tetragonal Zn2Ge5N8 in P-42m, (1 0 0) surface plane; DFT-r2SCAN; specific surface energy 2.21 J m⁻²
monoclinic Cs4Te3S3 in P21, (0 1 0) surface plane; r2SCAN+rVV10; specific surface energy 0.24 J m⁻²
orthorhombic Pt3Zn2Ga in Pmmm, (2 1 1) surface plane; r2SCAN+rVV10; specific surface energy 1.64 J m⁻²
KAgZn2As2Se6 in I222, (001) surface; DFT-r2SCAN (remark: may be polar); specific surface energy 0.41 J m⁻²
rhombohedral V3W in R-3m, (13-41) surface plane; DFT-PBEsol; specific surface energy 3.19 J m⁻²
YScO3 in P63cm, (21-30) surface; DFT-r2SCAN; specific surface energy 1.28 J m⁻²
GaSb, (3 1 1) surface plane; r2SCAN+rVV10; specific surface energy 0.76 J m⁻²
tetragonal Y4As3Se in I4/mmm, (0 0 1) surface plane; DFT-r2SCAN; specific surface energy 0.73 J m⁻²
monoclinic Cs4Hg3ZnIn2Al2Te12 in C2/c, (1 1 -1) surface plane; DFT-r2SCAN (remark: may be polar); specific surface energy 0.27 J m⁻²
monoclinic Sc2W4Si3C3 in C2/m, (1 0 0) surface plane; DFT-r2SCAN; specific surface energy 1.86 J m⁻²
trigonal Cs2SeO3 in P-3m1, (01-12) surface plane; DFT-r2SCAN; specific surface energy 0.21 J m⁻²
orthorhombic Be2TeSe in Pna21, (3 2 0) surface plane; r2SCAN+rVV10; specific surface energy 0.56 J m⁻²
CaPb5 in Cmmm, (151) surface; DFT-r2SCAN; specific surface energy 0.35 J m⁻²
rhombohedral LuHf3NiIr3Bi4 in R3m, (11-20) surface plane, no spin; r2SCAN+rVV10; specific surface energy 1.67 J m⁻²
monoclinic Ba3CaMg5Bi6 in Cm, (1 1 -1) surface plane; DFT-r2SCAN; specific surface energy 0.47 J m⁻²
inverse perovskite Sr3GeO in Pnma, (0 1 0) surface plane; r2SCAN+rVV10 (remark: may be polar); specific surface energy 1.00 J m⁻²